Q: What does DD-PBE0 on HSE06 geometries give for indium-site magnesium next to indium-site titanium (Mg_In–Ti_In) in bixbyite In₂O₃ (charge +1, spin 1/2, on the In site with 6 O at a mean 2.18 Å and the In site with 6 O at a mean 2.19 Å, about C1 symmetry, nucleus: In with 5 O at 2.10 to 2.20 Å, 2.63 Å from the atom with the most spin) (remark: a lower, rearranged state exists)?
A: The quadrupolar coupling constant CQ of ¹¹⁵In is 170 MHz and the net spin within the atom's Voronoi cell is -0.001 electrons.